DFT results

Q: What does PBEsol give for the band of the rock of CH3 bonded to Si (the highest in wavenumber of 3 such; 3 modes per cell) at the reacting site before the step O-SiMe3* + GaMe3 → O-GaMe2* + SiMe4 (earlier: SiMe3(NMe2) binds at O-H and loses NMe2 as HNMe2) on SiO2(101) (α-cristobalite, 4.9 single silanols/nm²) (slab model with a cell area of 1.6 nm²) (remark: not checked against measurements; rough, from few k-points)?
A: The total in-plane IR intensity per cell (both components added) is 370 km/mol.